Simulation summary

| Formula | Space group | Theory | Remark | E_f [eV/atom] |
|---|---|---|---|---|
| HgZn₅Te₆ | P1, #1 | r2SCAN | - | -0.35 |
| MgLaNi2Sb2 | P-3m1 | SCAN | - | -0.71 |
| CrMoV₂N₄ | P6̄m2, #187 | LDA | doubtful: it includes the strain energy of another functional's geometry | -1.24 |
| C₅₆H₆₂Ge₂ | P1̄, #2 | rVV10 | - | -0.10 |